{"compound": "tetragonal CaCoCuSi2", "space_group": "I-4m2", "method": "SevenNet-0 (machine-learned potential)", "formation energy [eV/atom]": -0.51}
{"compound": "rhombohedral Pd2Se3", "space_group": "R-3m", "method": "vdW-DF-C09", "remark": "doubtful: it includes the strain energy of another functional's geometry", "formation energy [eV/atom]": -0.25}
{"compound": "monoclinic Re2MoTe6", "space_group": "C2/m", "method": "SCAN", "remark": "doubtful: it includes the strain energy of another functional's geometry", "formation energy [eV/atom]": 0.03}
{"compound": "trigonal Nb6C5P", "space_group": "P-31m", "method": "r2SCAN", "formation energy [eV/atom]": -0.52}
{"compound": "α-Al4SiC4", "method": "LAK", "remark": "doubtful: it includes the strain energy of another functional's geometry", "formation energy [eV/atom]": -0.18}
{"compound": "tetragonal SiTe3", "space_group": "P4/mmm", "method": "revTPSS", "formation energy [eV/atom]": 0.24}
{"compound": "trigonal BaTiV2O8", "space_group": "P-3m1", "method": "WC", "formation energy [eV/atom]": -2.96}
{"compound": "uzonite (As4S5)", "method": "rev-vdW-DF2", "formation energy [eV/atom]": -0.20}
{"compound": "tetragonal AuGaTe2", "space_group": "I-42d", "method": "HSE06", "remark": "doubtful: it includes the strain energy of another functional's geometry", "formation energy [eV/atom]": -0.33}
{"compound": "orthorhombic Nb15Mn", "space_group": "Cmmm", "method": "MACE-MPA-0 (machine-learned potential)", "formation energy [eV/atom]": -0.01}
{"compound": "Zr4Fe7Ge6", "space_group": "Im-3m", "method": "TM", "remark": "doubtful: it includes the strain energy of another functional's geometry", "formation energy [eV/atom]": -0.57}
{"compound": "tetragonal Pb2AuCuS2F2", "space_group": "P-4m2", "method": "LAK", "formation energy [eV/atom]": -1.22}
{"compound": "cubic MgMn3Te4", "space_group": "P-43m", "method": "BLYP", "remark": "not the ground state; doubtful: it includes the strain energy of another functional's geometry", "formation energy [eV/atom]": -0.43}
{"compound": "monoclinic In2SSe2", "space_group": "Cc", "method": "PBEsol", "formation energy [eV/atom]": -0.50}
{"compound": "hexagonal Sc3CoAl3Ge2", "space_group": "P-62m", "method": "PBEsol", "formation energy [eV/atom]": -0.78}
{"compound": "hexagonal TaSn2", "space_group": "P6_222", "method": "r2SCAN", "formation energy [eV/atom]": 0.13}
{"compound": "tetragonal YIn2As3", "space_group": "I4/mmm", "method": "MS-B86bl", "remark": "doubtful: it includes the strain energy of another functional's geometry", "formation energy [eV/atom]": -0.50}
{"compound": "triclinic Cu2HgSiS2TeSe", "space_group": "P1", "method": "HSE06", "formation energy [eV/atom]": -0.40}
{"compound": "cubic Au2Si", "space_group": "Fm-3m", "method": "HSE06", "formation energy [eV/atom]": 0.09}
{"compound": "monoclinic SnPb5SeTe5", "space_group": "Pm", "method": "r2SCAN", "formation energy [eV/atom]": -0.49}
{"compound": "Co2PdPtNi5", "space_group": "P-1", "system": "P-1 order with 100% unlike pairs", "method": "r2SCAN", "formation energy [eV/atom]": -0.02}
{"compound": "orthorhombic Pt3Cu3Ga2", "space_group": "Pmmm", "method": "BEEF-vdW", "formation energy [eV/atom]": -0.38}
{"compound": "orthorhombic V3Mn4Ga", "space_group": "Pmmm", "method": "MACE-MPA-0 (machine-learned potential)", "formation energy [eV/atom]": -0.29}
{"compound": "tetragonal Y12AlSn3", "space_group": "P4/mmm", "method": "r2SCAN-L", "formation energy [eV/atom]": -0.34}
{"compound": "monoclinic Co2Nb3Ge4", "space_group": "C2/m", "method": "LDA", "remark": "doubtful: it includes the strain energy of another functional's geometry", "formation energy [eV/atom]": -0.31}
{"compound": "tetragonal Ti2Co4ZnAl", "space_group": "P4/mmm", "method": "MACE-MPA-0 (machine-learned potential)", "formation energy [eV/atom]": -0.42}
{"compound": "orthorhombic ordered Rb0.5Na0.5BiTi2O6", "space_group": "Amm2", "method": "r2SCAN", "formation energy [eV/atom]": -2.67}
{"compound": "orthorhombic AsBi3Se2Te4", "space_group": "Imm2", "method": "PBEsol", "formation energy [eV/atom]": -0.03}
{"compound": "hexagonal Sr2NiCuAs2", "space_group": "P-6m2", "method": "PBEsol", "formation energy [eV/atom]": -0.80}
{"compound": "L21 UNi2In", "method": "HSE06", "remark": "doubtful: it includes the strain energy of another functional's geometry", "formation energy [eV/atom]": -0.05}
{"compound": "monoclinic Au4Cu2Li3", "space_group": "C2/m", "method": "HSE06", "formation energy [eV/atom]": -0.33}
{"compound": "triclinic CH3N3O2S", "space_group": "P-1", "method": "rVV10", "formation energy [eV/atom]": -0.20}